Compound & Case & Theory & Remark & Energy of formation for charge state -1 [eV] \\
\hline
O at an interstitial site in amorphous Ga-Zn oxide (Ga:Zn = 5:1 at. ratio) & at a site where it rests at charge 0 as a peroxide ion, with O bonded to Ga at 2.00 Å, Zn at 2.32 Å, and O bonded to Ga at 1.89 Å, Ga at 1.93 Å, Fermi level at the conduction band minimum, against ½O2 & HSE06 & a learned potential made the glass; not checked against measurements, and a related check on crystals missed; a single hole may be bound too weakly; one site in one model & -0.03 \\